DFT results

DFT (PBEsol) run on (001) MgMnF4 surface (No. 15), film thickness 7.3 Å finished: E_surf = 0.52 J/m2
LAK run on (010) Pb3S2Se surface (No. 11), film thickness 8.4 Å (remark: doubtful: it includes the strain energy of another functional's geometry) finished: E_surf = 0.25 J/m2
PET-OMAD-S (machine-learned potential) run on (110) Sc3Ru2Ir surface (No. 123), film thickness 6.7 Å finished: E_surf = 2.10 J/m2
hybrid DFT (HSE06) run on (0001) bismuth selenide surface (No. 167), film thickness 13.0 Å finished: E_surf = 0.27 J/m2
r2SCAN+D3(BJ) run on (10-10) Sc2ZrO surface (No. 194), film thickness 13.6 Å finished: E_surf = 2.00 J/m2
hybrid DFT (HSE06) run on FePdNi (I4mm), (100) surface, 6.5 Å film (remark: doubtful: it includes the strain energy of another functional's geometry) finished: E_surf = 1.65 J/m2
hybrid DFT (HSE06) run on HfFeRhAl (F-43m), (110) surface, 4.3 Å film (remark: doubtful: it includes the strain energy of another functional's geometry) finished: E_surf = 1.80 J/m2
rMS-RPBEl run on (110) IrCu8 surface (No. 139), film thickness 10.8 Å (remark: doubtful: it includes the strain energy of another functional's geometry) finished: E_surf = 1.58 J/m2
DFT (PBEsol) run on Zr3NbGa2C2 (P3m1), (11-20) surface, 4.9 Å film finished: E_surf = 2.27 J/m2
r2SCAN+D3(BJ) run on (110) Sc4GeO8 surface (No. 12), film thickness 8.9 Å (remark: doubtful: it includes the strain energy of another functional's geometry) finished: E_surf = 1.73 J/m2
hybrid DFT (HSE06) run on (100) Ti3AuAl2 surface (No. 65), film thickness 7.8 Å (remark: doubtful: it includes the strain energy of another functional's geometry) finished: E_surf = 1.89 J/m2
PET-OMat-S (machine-learned potential) run on (110) MgY2Se3 surface (No. 139), film thickness 11.2 Å finished: E_surf = 0.41 J/m2